Computed values

MoNb [#65]
functional: MACE-MPA-0 (machine-learned potential)
energy of formation: -0.08 eV/atom

BaCaSn2O6 [P4/mmm]
functional: DFT (PBE)
energy of formation: -2.15 eV/atom

scandium sesquioxide [#12]
functional: DFT (PBEsol)
energy of formation: -3.56 eV/atom
measured: Sc2O3 (Ia-3): formation enthalpy -3.9523 eV/atom (298 K)

C2PbSi [#156]
functional: PET-OMat-S (machine-learned potential)
energy of formation: 0.85 eV/atom

Co3FeMnNi3 [#25]
functional: PET-OMat-S (machine-learned potential)
energy of formation: -0.04 eV/atom

Al3N11Si6 [#100]
functional: PBE+rVV10L
remark: doubtful: it includes the strain energy of another functional's geometry
energy of formation: -0.80 eV/atom

InLi2O4Sc [#119]
functional: DFT (PBE)
energy of formation: -2.34 eV/atom

MoN2Ti3 [#20]
functional: DFT (PBE)
energy of formation: -1.08 eV/atom

CuNi3 [#65]
functional: BLYP
remark: doubtful: it includes the strain energy of another functional's geometry
energy of formation: 0.06 eV/atom

Al2O2Se [#139]
functional: DFT (PBEsol)
energy of formation: -1.92 eV/atom

Pd3AlPb2I2 [Imm2]
functional: rev-vdW-DF2
energy of formation: -0.33 eV/atom

BGaN3Y [#156]
functional: SevenNet-l3i5 (machine-learned potential)
energy of formation: -0.40 eV/atom